DFT results

r2SCAN run on ZnTlAlSe₃Te (P1, #1), (001) in-plane biaxial strain of -0.5% (remark: without LO-TO splitting) finished: highest zone-center phonon = 352 cm-1
rVV10 run on ScGe₂SbSe₅ (P3m1, #156) (remark: without LO-TO splitting) finished: highest zone-center phonon = 258 cm-1
HSEsol run on CuPtAl2 (Cmmm) (remark: without LO-TO splitting) finished: highest zone-center phonon = 322 cm-1
PBEsol run on wurtzite-stannite Cu₂CdSiS₄, under uniaxial strain of +1.5% in the [010] direction, other dimensions fixed (remark: without LO-TO splitting) finished: highest zone-center phonon = 503 cm-1
SevenNet-l3i5+D3(BJ) (machine-learned potential) run on Sr2Ca4TeSe5 (C2), +1.12% shear strain between [100] and [010] (remark: without LO-TO splitting) finished: highest zone-center phonon = 225 cm-1
PET-OMat-S (machine-learned potential) run on nickel arsenide (Ni₂As) (P4/nmm, #129) (remark: without LO-TO splitting) finished: highest zone-center phonon = 279 cm-1
MACE-MPA-0 (machine-learned potential) run on barium manganese rhodium phosphide (BaMnRhP₂) (I4̄m2, #119) (remark: without LO-TO splitting) finished: highest zone-center phonon = 305 cm-1
PET-OMat-S (machine-learned potential) run on ordered In₀.₇₅Ga₀.₂₅As₀.₅Sb₀.₅ (C2/m, #12) (remark: without LO-TO splitting) finished: highest zone-center phonon = 151 cm-1